Computed values

We ran PBE0-D3(BJ) on the gas-phase reaction Zr(OMe)4(py) → Zr(OMe)4 + pyridine (py: pyridine) and found that its Zr-N bond distance to the departing ligand in the reactant complex is 2.492 Å, its overall Wiberg-Mayer bond order between the leaving ligand and the rest of the complex is 0.25, its relaxed force constant of the breaking bond is 64 N/m, its Q_Bader(L), L = leaving ligand, reactant geometry is 0.05 e and its De (frozen fragment geometries) is 97 kJ/mol.

We ran PBE0-D3(BJ) on the gas-phase reaction ZrCl3(NHiPr) → ZrCl3 + NHiPr and found that its Zr-N bond distance to the departing ligand in the reactant complex is 1.972 Å, its overall Wiberg-Mayer bond order between the leaving ligand and the rest of the complex is 1.18, its relaxed force constant of the breaking bond is 358 N/m, its Q_Bader(L), L = leaving ligand, reactant geometry is -0.46 e and its De (frozen fragment geometries) is 427 kJ/mol.